La₃NbO₇ [Cmcm, no. 63], [100] axis strained uniaxially by -2.4%; GGA-PBEsol (remark: doubtful); me* 1.38 m₀
NaBiSSe [I41md], -0.5% biaxial strain in the (110) plane; GGA-PBE (remark: doubtful: the k-points may have missed a band edge, or a crossing of bands); me* 0.13 m₀
Al₂O₃ [R3̄, no. 148]; GGA-PBEsol; me* 0.39 m₀
K₂SnBr₆ [P2₁/c, no. 14], biaxially strained by -1.5% in the (001) plane, cell otherwise fixed; GGA-PBEsol; me* 0.53 m₀
Ca2MgZn3O6 [R3]; GGA-PBE; me* 0.26 m₀
ordered Ge₀.₇₅Si₀.₂₅O₂ [Cmmm, no. 65], +1% biaxial strain parallel to (001); r²SCAN; me* 0.31 m₀
WSeTe [P6̄m2, no. 187]; DFT-LDA (remark: doubtful); me* 0.45 m₀
Ga₃PAs₂ [Cc, no. 9]; r²SCAN; me* 0.08 m₀
ordered In₀.₂Ga₀.₈P₀.₆As₀.₄ [R3m, no. 160], -2% biaxial strain parallel to (101̄0); GGA-PBEsol; me* 0.18 m₀
ordered Sn₀.₂₅Ge₀.₂₅Si₀.₅O₂ [Pmmm, no. 47], [010] axis strained uniaxially by +1%; AM05; me* 0.30 m₀
MgCd2Zn3O6 [Cm], +1.2% biaxial strain in the (100) plane; GGA-PBEsol; me* 0.12 m₀
ordered Ga₁.₅Al₀.₅O₃ [Cm, no. 8], -1% biaxial strain parallel to (001); GGA-PBEsol; me* 0.28 m₀
CdGa₂SiO₆ [P3̄m1, no. 164]; PBE+D3(BJ); me* 0.24 m₀
SrMg2N2 [P4mm]; DFT-LDA; me* 0.23 m₀
YAl₄BN₆ [P3m1, no. 156], under an applied pressure of 6 GPa; DFT-LDA; me* 1.81 m₀
cubic antiperovskite Na₃OCl, -1% biaxial strain parallel to (111); DFT-LDA; me* 0.35 m₀
WMo3S6Se2 [P-6m2], +0.75% uniaxial strain along [11-20]; PBE+D3(BJ) (remark: doubtful); me* 0.62 m₀
In2GaAlO6 [R3], +1% uniaxial strain along [0001]; GGA-PBEsol; me* 0.23 m₀
Zr2Sn3O10 [Cmmm]; GGA-PBEsol; me* 0.36 m₀
ordered SrSn₀.₅Ge₀.₅F₄ [P4mm, no. 99]; r2SCAN+SOC (remark: doubtful: the result may have an error that comes from the set-up or the analysis); me* 0.74 m₀
ScTeCl, sheet, -2% uniaxial strain along a shortest lattice vector; r²SCAN; me* 0.90 m₀
KSrZrNbO₆ [P4/nmm, no. 129], +1.5% biaxial strain parallel to (001); GGA-PBEsol (remark: doubtful); me* 0.43 m₀
Ruddlesden–Popper Sr3Ti2O7 [I4/mmm], -2.4% uniaxial strain along [110], other dimensions held; optB88-vdW; me* 0.61 m₀
PbWS₄ [I4₁/a, no. 88]; GGA-PBEsol; me* 2.01 m₀
ordered Hg₀.₂₅Cd₀.₇₅S₀.₅Se₀.₅ [Pmm2, no. 25]; PBEsol+D3(BJ); me* 0.05 m₀
Na₂BiSbO₆ [R3, no. 146]; GGA-PBE; me* 0.42 m₀
ZrSnS₂Se₂ [P3m1, no. 156], [11̄00] axis strained uniaxially by -2%; PBE+D3(BJ) (remark: doubtful: the gap is so narrow that the bands may be inverted); me* 0.42 m₀
Ba₂SrTi₃O₉ [Pm, no. 6], biaxially strained by +2.4% in the (001) plane, cell otherwise fixed; GGA-PBEsol; me* 0.73 m₀
GeSiS4 [I-4]; GGA-PBE; me* 1.11 m₀
demicheleite-(Br) (BiSBr); PBE+D3(BJ); me* 0.38 m₀
InGaAlP₃ [P3m1, no. 156]; GGA-PBE; me* 0.12 m₀
MgZn4O5 [I-4m2]; LAK; me* 0.25 m₀